Computed values

Within HSE06 hybrid DFT, a neutral Rh-on-Nb antisite (next to 2 Nb, 2 Rh and 4 Ta) in Ta2Nb5Rh (I4/mmm) (32-atom cell, from the pure elements) (remark: doubtful: it includes the strain energy of another functional's geometry) is found to have a ΔEf of -0.67 eV.
Within HSE06 hybrid DFT, a neutral missing F atom (VF) in PtAgF₆ (R-3) (32-atom cell, from the pure elements) (remark: doubtful: it includes the strain energy of another functional's geometry) is found to have a ΔEf of 1.90 eV.
A neutral Zr-on-Mo antisite defect (ZrMo) in C15 ZrMo₂ (Fd-3m) (24-atom cell, Zr-rich) was studied in MS-PBEl (remark: doubtful: it includes the strain energy of another functional's geometry), where its ΔEf equals 0.53 eV.
Within GGA-PBEsol, a neutral missing Cu atom (VCu) (10-fold site) in YNi₄Cu₈ (C2/m) (26-atom cell, from the pure elements) is found to have a ΔEf of 1.42 eV.